r²SCAN predicts that CaHAsO4 in P1, #1 has a highest piezoelectric coupling k² for thickness-shear vibration of 0.9 %, a maximum effective transverse piezoelectric coefficient e31,f of 0.15 C m⁻² and a max. harvester FoM e31,f²/ε of 0.3 GPa.

GGA-PBEsol predicts that Cd2GeS4 in I-42m, #121 has a highest piezoelectric coupling k² for thickness-shear vibration of 3.7 %, a maximum effective transverse piezoelectric coefficient e31,f of 0.32 C m⁻² and a max. harvester FoM e31,f²/ε of 1.3 GPa.